Computed values

We ran r2SCAN on Ta2GaSb3 (P-4m2) and found that its density is 10.83 g/cc, its signed distance to the hull of all other phases (positive above) is 91 meV/atom, its energy of cohesion is 4.53 eV per atom and its density of states at the Fermi energy is 0.30 per eV per atom.

When the (10-14) surface of magnesite (MgCO3) (R-3c) is calculated with r2SCAN, the surface energy γ is 0.63 J/m².

When AgCuInGaTe₄ (I-4) is calculated with strained cells' levels (r2SCAN, without spin-orbit coupling), the deformation potential constant for holes is 2.6 eV.

When PbSn₃Se₄ (Pm) is calculated with r2SCAN+rVV10, the bulk modulus B_0 is 32 GPa.